First-principles data

Q: What does PBEsol with a finer k-mesh on r²SCAN+rVV10 geometries give for a short-circuited IrO2(100)/Hf0.5Zr0.5O2(001)/IrO2(100) capacitor with a polar Pca2_1 film and O-terminated electrodes (8 cation planes thick, ordered alloy, rutile IrO2 strained to fit the film, abrupt single-domain model, polarization counted from cubic fluorite, with 1/2 O removed for each outermost cation at its top interface, polarized toward the top interface) (remark: not checked against measurements; an electrode reconstructed; the film became distorted at an interface; the reference film became distorted at an interface; includes any change in the interface's reconstruction)?
A: The energy change from the stoichiometric interface (relative to O2 at 0 K, uncorrected) is 2.92 eV per O removed.

Task: estimate the RPBE on r²SCAN+rVV10 geometries result for (111)-oriented polar orthorhombic HfO2 (space group Pca2_1) between short-circuited (0001)-oriented ruthenium electrodes (6 cation planes thick, hcp Ru strained to fit the film, abrupt single-domain model, polarization counted from cubic fluorite, with 1 O removed for each outermost cation at its top interface, polarized away from the top interface) (remark: not checked against measurements; includes any change in the interface's reconstruction).
Answer: energy change from the stoichiometric interface (relative to O2 at 0 K, uncorrected) 3.40 eV per O removed